Calculations on Al_Hf in m-hafnium oxide (charge +1, spin 1, about C1 symmetry, nucleus: O with 1 Al at 1.99 Å and 3 Hf at 2.20 to 2.55 Å, 3.07 Å from the atom with the most spin) with HSE06 (remark: a lower, rearranged state exists) yield an oxygen-17 hyperfine interaction tensor eigenvalue closest to zero of -0.47 MHz, a ¹⁷O A-tensor eigenvalue of intermediate magnitude of -1.12 MHz, a principal component of A(¹⁷O) with the largest absolute value of -21.9 MHz and a core correction A1c to the ¹⁷O Fermi-contact hyperfine coupling of 6.04 MHz.

Calculations on atomic oxygen adsorbed on the (111) surface of nickel (Fm-3m) (unreconstructed, with the A step (close-packed, with a square microfacet), on the vicinal (557) surface with terraces 12.0 Å wide, one O per 7.3 Å of step, with O in the terrace's middle, in an hcp hollow, bonded to 3 Ni of the terrace) with r2SCAN+rVV10 on rescaled PBEsol geometries yield an atomic magnetic moment of oxygen of 0.2 μ_B.

Calculations on the etch step (*CH2)(*O)2SiF + HF(g) → (*CH2)(*O)SiF2 + *OH (HF breaking the Si-O back bond; CH2 in place of one of the site's O neighbours) on α-cristobalite SiO2(101) at a single-silanol coverage of 4.9 groups/nm² (1.63 nm² cell) with r2SCAN+rVV10 yield a ZPE correction to the activation energy from the adsorbed state of -0.05 eV, a ΔE_ZPE of the transition state vs. separated reactants of 0.03 eV, a change in zero-point energy upon adsorption, before reaction of 0.08 eV and a ΔE_ZPE for forming the product from the separated reactants of 0.11 eV.

Calculations on an O atom (neighbours Ga at 1.90 Å (which has 4 O), Zn at 1.94 Å (4 O), Zn at 1.98 Å (3 O), Zn at 2.05 Å (3 O); 3.17 Å from the defect) at an O vacancy (charge 0; the missing O was bonded to 4 Zn; nearest metals Zn at 1.5 Å, Zn at 1.8 Å, Zn at 1.9 Å, Zn at 3.2 Å and Zn at 3.3 Å) in amorphous 1:1:4 indium-gallium-zinc oxide (1 eV broadening, energy scale calibrated to ZnO's measured peak) with r2SCAN with a full core hole (remark: not checked against measurements; a learned potential made the glass) yield an O K-edge XANES peak height (absolute cross section, peak 1 of 4) of 1.07 Mb, an oxygen K-edge photoabsorption cross section at peak 2 of 4 of 0.89 Mb, a maximum cross-section of the 3rd of 4 peaks in the O K-edge absorption spectrum of 0.95 Mb and a peak absorption cross section σ_peak at the oxygen K edge (4th peak out of 4) of 0.40 Mb.

With HSE06 + transition-state theory with a kT/h prefactor, we obtain for a Si dangling bond (backed by two Si and one Ge, a centre of the Pb family) near the interface of SiO2 on Si0.75Ge0.25(001) strained to the silicon lattice (0.9 Å into the Si0.75Ge0.25 from interface 1, total charge 0, reaction: Si-Cl + H2O → Si-OH + HCl) (remark: one path at one site in one model; not checked against measurements) a log10 of the forward rate constant (s⁻¹) from the ZPE-corrected barrier at 125 °C of 5.0, a log10 of the forward rate constant (s⁻¹) from the ZPE-corrected barrier at 400 °C of 8.4, a log10 k_−1 (k_−1 in s⁻¹, reverse step, ZPE-corrected) at 125 °C of 9.5 and a log10 k_−1 (k_−1 in s⁻¹, reverse step, ZPE-corrected) at 400 °C of 11.1.

With r2SCAN-D4//ωB97X-D3(BJ), we obtain for the entrance-channel complex of the protolysis MoCl4(g) + HN(CH3)2(g) → Mo(N(CH3)2)Cl3(g) + HCl(g) (triplet) (remark: not checked against measurements) an enthalpy change from the free reactants at 298 K of -113.6 kJ/mol.

Calculations on polar orthorhombic (Pca21) HfO2 with Ce on 6.25% of the cation sites (stress-free, one quasi-random Hf30Ce2O64 cell, uniform polarization reversal with oxygen crossing the cation planes, through Pbcm) with r2SCAN+rVV10 (remark: not checked against measurements) yield a ferroelectric switching barrier of 163.9 meV per formula unit, an E_reversed − E_initial (dopants fixed in place) of -0.1 meV per formula unit and a ½ΔP on switching, c-axis component of 69.2 μC/cm².

Calculations on the etch step *Ga + *OH + HCl(g) → *Ga-Cl + H2O(g) (HCl turning OH into H2O) on GaN(10-10) with each topmost Ga capped by one OH and each topmost N by one H (0.99 nm² cell) with HSE06-D3(BJ)//r2SCAN+rVV10 (remark: not checked against measurements) yield an energy of reaction for infinitely separated reactants and products of -0.67 eV, a final-state energy relative to the separated reactants (products still adsorbed) of -1.25 eV and an E_des of the gaseous product of 0.58 eV.

Calculations on electron ionization of gaseous TiCl(NH2) with neutral loss of TiCl to leave NH2⁺ and 2 free electrons with r2SCAN-D4//ωB97X-D3(BJ) (remark: not checked against measurements) yield a thermodynamic threshold energy at 0 K of 15.01 eV.

With PBE0-D3(BJ)//ωB97X-D3(BJ), we obtain for the gas-phase ion-pair formation e⁻ + AcOtBu → tBu⁺ + OAc⁻ + e⁻ (parent molecule: tert-butyl acetate) (remark: not checked against measurements) a thermodynamic threshold energy at 0 K of 7.16 eV.

Calculations on gaseous V(NH2)3 (name: triamidovanadium) with ωB97X-D3(BJ) yield a zero-point energy correction of 2.030 eV.

Calculations on the gas-phase reaction MnCp(C2H4)(CO)2 → MnCp(CO)2 + C2H4 with ωB97M(2)//PBE0-D3(BJ) (remark: this method missed its lab check; far from the other functionals; a ground state's spin is unsure) yield a BDE_298 of 235.0 kJ/mol.